First-principles data

At the r2SCAN level, monoclinic F5NaTc [C2/c] shows an unsigned quadrupole coupling constant (QCC) of Tc of 55.3 MHz and a highest NQR transition frequency for Tc of 9.17 MHz.
At the r²SCAN+rVV10 level, LaRh4Bi12 [Im-3] shows a D(EF) of 0.56 per eV per atom.
According to r2SCAN, tetragonal Al2MnTa [P4mm] has an average QTAIM atomic volume of Ta of 17.0 Å3, an average QTAIM atomic volume of Mn of 16.3 Å3 and an average QTAIM atomic volume of Al of 12.2 Å3.
According to r2SCAN, tetragonal HfNi6Sb [P4/mmm] has a B0 of 193 GPa.
At the r2SCAN level, Y3ScIn12 [P4/mmm] shows an Y-4d N(EF) per eV per Y atom of 0.57, a Sc-3d N(EF) per eV per Sc atom of 0.77, an In-5s N(EF) per eV per In atom of 0.13 and an In-5p N(EF) per eV per In atom of 0.27.
According to r2SCAN, zinc-blende cadmium monoxide has a n(Cd 4d) per atom summed over filled states of 9.9, a VBM-referenced center of mass of the occupied Cd 4d partial DOS of -6.52 eV, a n(O 2p) per atom summed over filled states of 5.3 and a VBM-referenced center of mass of the occupied O 2p partial DOS of -1.97 eV.
According to r²SCAN+rVV10, monoclinic Na2Se4SnTh [P2/m] has a ΔE_hull of 32 meV atom⁻¹, a cohesive energy of the solid of 4.27 eV per atom, a theoretical density of 5.47 g/cm³ and an E_form (SOC) of -1.404 eV per atom.
According to r2SCAN, Sc2MgZrRh4 [R-3m] has a reflectance (λ = 450 nm) of 36 %, a reflectance (λ = 550 nm) of 41 %, a reflectance (λ = 633 nm) of 54 % and a reflectance (λ = 650 nm) of 56 %.
At the r2SCAN level, triclinic Na4PbO4 (sodium orthoplumbate) [P-1] shows a stiffness coefficient c45 of 2.7 GPa, a stiffness coefficient c46 of 2.1 GPa and a stiffness coefficient c56 of 1.9 GPa.
According to r2SCAN, rhombohedral Co2Fe15Nd2 [R-3m] has a n(Nd 5d) per atom summed over filled states of 2.6, an EF-referenced center of mass of the occupied Nd 5d partial DOS of -2.35 eV, a n(Fe 3d) per atom summed over filled states of 6.7, an EF-referenced center of mass of the occupied Fe 3d partial DOS of -2.58 eV, a n(Co 3d) per atom summed over filled states of 7.7 and an EF-referenced center of mass of the occupied Co 3d partial DOS of -2.69 eV.
At the r2SCAN level, tetragonal Ga4Ge3PtSr2 [P-4m2] shows a reflectance (λ = 450 nm) of 56 %, a reflectance (λ = 550 nm) of 59 %, a reflectance (λ = 633 nm) of 59 % and a reflectance (λ = 650 nm) of 58 %.
According to r2SCAN, Ta4Nb5Rh [P4/mmm] has a n(Ta 5d) per atom summed over filled states of 3.9, an EF-referenced center of mass of the occupied Ta 5d partial DOS of -1.72 eV, a n(Nb 4d) per atom summed over filled states of 4.3, an EF-referenced center of mass of the occupied Nb 4d partial DOS of -1.95 eV, a n(Rh 4d) per atom summed over filled states of 8.2 and an EF-referenced center of mass of the occupied Rh 4d partial DOS of -3.27 eV.
According to r2SCAN, tetragonal Nb3PtRh2 [P4/mmm] has a Nb-4d N(EF) per eV per Nb atom of 1.03, a Rh-4d N(EF) per eV per Rh atom of 0.40 and a Pt-5d N(EF) per eV per Pt atom of 0.28.
At the r2SCAN level, Sc5Si2Sb2 [Cmce] shows an intraband plasma frequency of 1.89 eV, a root-mean-square Fermi velocity of 2.00 ×10⁵ m/s, a ρλ of 30.7 ×10⁻¹⁶ Ω m², a minimum plasma frequency of 1.31 eV, an ωp,max of 2.19 eV and a best-axis ρλ of 25.9 ×10⁻¹⁶ Ω m².
At the r²SCAN + spin-orbit coupling level, monoclinic C12H24CaCl2N6O7 [C2] shows a spin splitting of the valence band of 0.00 meV and a spin-orbit-induced spin splitting in the conduction band of 0.00 meV.
At the r²SCAN+rVV10 level, monoclinic Ba2Ca2Rh [C2/m] shows a logarithmic derivative of the magnetic moment with respect to volume of 0.44 and a K of 13.7 GPa.
According to r2SCAN, rhombohedral CGaZr2 [R-3m] has a (ρλ)_max (worst transport axis) of 38.4 ×10⁻¹⁶ Ω m².
At the r2SCAN level, K2ScCrS4 [P2/m] shows a mean atomic spin moment of chromium including its induced spin density of 3 μ_B.
According to r2SCAN, SrCa6Mg2 [C2/m] has a rigidity modulus of 9.5 GPa, an elastic modulus (E) of 24.5 GPa, a Poisson's ratio ν of 0.29, a theoretical density of 1.76 g/cm³, a K of 19.5 GPa and an A^U of 3.4.
According to r2SCAN, orthorhombic CuMg3Zn2 [Cmcm] has a number of electrons per f.u. not assigned to any atom of 0.20.
At the r2SCAN level, hexagonal Ca2Ge3La3 [P63/mcm] shows a B0 of 51 GPa.
According to r²SCAN+rVV10, monoclinic C2H3CuN4S [P21/c] has a stiffness coefficient c46 of -1.9 GPa.
According to r²SCAN+rVV10, trigonal AsTe2 [P-3m1] has a formation energy from the elements of 0.08 eV per atom.
At the r2SCAN level, orthorhombic AuLaZn [Pnma] shows a (ρλ)_max (worst transport axis) of 28.1 ×10⁻¹⁶ Ω m².
At the r2SCAN level, Fr2YAgF6 [Fm-3m] shows an average QTAIM atomic volume of Fr of 37.2 Å3, an average QTAIM atomic volume of Ag of 19.5 Å3, an average QTAIM atomic volume of Y of 12.1 Å3 and an average QTAIM atomic volume of F of 15.8 Å3.
According to r2SCAN, CeHS [P63/mmc] has a m(Ce) of 0.91 μ_B.
According to r²SCAN+rVV10, triclinic C13H12Br2N4OPb [P-1] has a ratio of bulk modulus to shear modulus of 2.31, a longitudinal elastic wave velocity (vl) of 3.20 km/s, a vt of 1.68 km/s, an average sound velocity of 1.88 km/s, a characteristic Debye temperature Θ of 249 K and a minimal lattice thermal conductivity (k_min) of 0.72 W/mK.
According to r2SCAN, trigonal Al2CaYZn2 [P-3m1] has a D(EF) of 0.40 per eV per atom.
At the r²SCAN+rVV10 level, orthorhombic AlBa3P3 [Cmce] shows a stiffness coefficient c44 of 21.6 GPa, a stiffness coefficient c55 of 13.4 GPa and a stiffness coefficient c66 of 17.4 GPa.
At the r2SCAN level, tetragonal As4BaNi8 [I4/m] shows a reflectance (λ = 450 nm) of 48 %, a reflectance (λ = 550 nm) of 51 %, a reflectance (λ = 633 nm) of 52 % and a reflectance (λ = 650 nm) of 53 %.
According to r2SCAN, Hf3ZrPt4 [Pm] has a formation energy from the elements of -1.20 eV per atom.
At the r²SCAN+rVV10 level, orthorhombic La2SSe2 [Ibam] shows a V/N of 29.0 Å³/atom.